With r²SCAN+rVV10, we obtain for C15H20Cl2SiZr (space group P-1) an average Bader charge of Zr of 2.18 e, an average Bader charge of Si of 2.94 e, an average Bader charge of C of -0.31 e, an average Bader charge of H of 0.05 e and an average Bader charge of Cl of -0.68 e.
Calculations on Na3TaSe2S2 (space group Fmm2) with r²SCAN+rVV10 yield an average Bader charge of Na of 0.87 e, an average Bader charge of Ta of 1.98 e, an average Bader charge of Se of -1.16 e and an average Bader charge of S of -1.13 e.
Calculations on Sr5Sb3F (space group I4/mcm) with r²SCAN+rVV10 yield an average Bader charge of Sr of 1.41 e, an average Bader charge of Sb of -2.05 e and an average Bader charge of F of -0.91 e.
With DFT (r2SCAN), we obtain for SrAl2TiO6 (space group C2/c) an average Bader charge of Sr of 1.65 e, an average Bader charge of Al of 2.58 e, an average Bader charge of Ti of 2.24 e and an average Bader charge of O of -1.51 e.
Calculations on Ti3IrCu2 (space group Cmmm) with DFT (r2SCAN) yield an average Bader charge of Ti of 1.36 e, an average Bader charge of Ir of -1.94 e and an average Bader charge of Cu of -1.07 e.
With DFT (r2SCAN), we obtain for Yb2Pt (space group Pnma) an average Bader charge of Yb of 1.18 e and an average Bader charge of Pt of -2.37 e.
With r²SCAN+rVV10, we obtain for C2H8NO3P (space group P212121) an average Bader charge of C of -0.16 e, an average Bader charge of H of 0.30 e, an average Bader charge of P of 3.66 e, an average Bader charge of O of -1.52 e and an average Bader charge of N of -1.17 e.
With r²SCAN+U, we obtain for Bi2FeO6 (space group P321) an average Bader charge of Bi of 2.44 e, an average Bader charge of Fe of 1.95 e and an average Bader charge of O of -1.14 e.
Calculations on BaSrCdAs2 (space group Cmc21) with r²SCAN+rVV10 yield an average Bader charge of Ba of 1.33 e, an average Bader charge of Sr of 1.39 e, an average Bader charge of Cd of 0.27 e and an average Bader charge of As of -1.49 e.
Calculations on YSc5 (space group Cm) with DFT (r2SCAN) yield an average Bader charge of Sc of 0.06 e.
Calculations on Rh6IrGa (space group P4/mmm) with DFT (r2SCAN) yield an average Bader charge of Rh of -0.09 e, an average Bader charge of Ir of -0.11 e and an average Bader charge of Ga of 0.65 e.
With DFT (r2SCAN), we obtain for YIn(PO4)2 (space group I-4m2) an average Bader charge of Y of 2.33 e, an average Bader charge of In of 2.16 e, an average Bader charge of P of 3.88 e and an average Bader charge of O of -1.53 e.